Compound, Symmetry, Method, Bulk modulus [GPa]
Mn2Ni4SiGe, "P4/mmm, No. 123", SevenNet-0 (machine-learned potential), 145
SrMgAl4, "F-43m, No. 216", PBEsol, 55